[DFT-r2SCAN] non-crystalline InGaZnO4, O atom (bonded to 1 In, 1 Ga and 1 Zn; 2.75 Å from the defect) at interstitial H (charge -1; as H on metal; nearest metals Zn at 1.6 Å, In at 2.1 Å, Zn at 2.8 Å, In at 3.0 Å and Ga at 3.3 Å) (remark: not checked against measurements; a learned potential made the glass; usually not the lowest form at this charge; without the cell's charged background, about 0.2 eV higher per unit of positive charge; with the core hole its sign may differ): initial-state ΔBE(O 1s) vs. the O mean in the defect-free film = -0.48 eV, initial-state oxygen 1s core-electron binding energy minus that of the same atom without the defect = 0.06 eV